Computed values

Within HSE12s, GaAgSe2O8 (space group C2/m) (+1.2% strain applied along the [001] axis) is found to have a computed minimum direct energy gap of 3.857 eV.